{"formula": "NbPtS3Se", "sg": "Pm, no. 6", "xc": "BEEF-vdW", "DOS near EF (about ±0.4 eV) [states/eV per atom]": 0.502}
{"formula": "La9In3O2", "sg": "P-3m1, no. 164", "case": "neutral O vacancy defect, 28-atom cell", "xc": "r²SCAN+rVV10", "DOS near EF (about ±0.4 eV) [states/eV per atom]": 0.967}
{"formula": "NbBSe", "sg": "R-3m, no. 166", "case": "neutral Se vacancy defect, 24-atom cell", "xc": "optB88-vdW", "DOS near EF (about ±0.4 eV) [states/eV per atom]": 0.266}
{"formula": "CaCuZnAl", "sg": "R3m", "case": "neutral Zn vacancy, 32-atom cell", "xc": "LDA", "DOS near EF (about ±0.4 eV) [states/eV per atom]": 0.431}
{"formula": "Sr19LaPd8In4", "sg": "Cm, no. 8", "xc": "PBEsol", "DOS near EF (about ±0.4 eV) [states/eV per atom]": 0.609}
{"formula": "Ta5W3", "sg": "P4/mmm, no. 123", "case": "neutral W antisite on the Ta site (site 2 of 3), 32-atom cell", "xc": "SCAN+rVV10", "DOS near EF (about ±0.4 eV) [states/eV per atom]": 0.849}
{"formula": "Zr4SnSiGe2", "sg": "Cm, no. 8", "xc": "PBEsol", "DOS near EF (about ±0.4 eV) [states/eV per atom]": 0.341, "alloy formation enthalpy from the Pmc21 parent compounds Zr2SiGe and Zr2SnGe [meV atom⁻¹]": 8.020}
{"formula": "Y2PtSi", "sg": "Amm2, no. 38", "case": "neutral Pt vacancy defect, 24-atom cell", "xc": "AM05", "DOS near EF (about ±0.4 eV) [states/eV per atom]": 0.641}